| formula | symmetry | case | theory | remark | ΔHf [eV atom⁻¹] |
|---|---|---|---|---|---|
| monoclinic MnNi6 | C2/m, #12 | - | DFT-LDA | doubtful: it includes the strain energy of another functional's geometry | 0.03 |
| CuAu2AgIn2 | R3m | - | DFT (r2SCAN) | - | -0.07 |
| hexagonal ZnAl2B6 | P6/mmm, #191 | - | DFT (PBEsol) | - | 0.03 |
| trigonal Nb2Sn2S7Se | P3m1, #156 | - | r²SCAN+D3(BJ) | - | -0.70 |
| tetragonal Ir3NiSi2 | I-42d, #122 | - | MACE-MPA-0 (machine-learned potential) | - | -0.50 |
| orthorhombic RuCo4Ir3 | Pmmm, #47 | - | DFT (PBEsol) | - | 0.05 |
| Ag4NpO5 | I4/m | - | DFT (r2SCAN) | - | -1.21 |
| monoclinic Ge3SiC4 | Pm, #6 | - | DFT (r2SCAN) | - | 0.82 |
| monoclinic Mg2MnCl6 | C2/m, #12 | FM spin arrangement | r²SCAN+rVV10 | - | -2.03 |
| CdPt4Zn3 | I4/mmm | - | DFT-LDA | doubtful: it includes the strain energy of another functional's geometry | -0.48 |
| μ-phase Ta6Ni7 | - | - | hybrid DFT (HSE06) | - | -0.16 |
| C10H10I2N2Pd | C2/m | - | hybrid DFT (HSE06) | doubtful: it includes the strain energy of another functional's geometry | -0.11 |
| rhombohedral Y4Au2ZnGa | R-3m, #166 | - | DFT (PBEsol) | - | -0.66 |
| rhombohedral Y3P2 | R-3m, #166 | - | hybrid DFT (HSE06) | - | -1.46 |
| rhombohedral GdNiO2 | R-3m, #166 | - | DFT (PBEsol) | - | -2.20 |
| tetragonal V2MnIr9 | P4/mmm, #123 | - | SevenNet-0 (machine-learned potential) | not the ground state | -0.35 |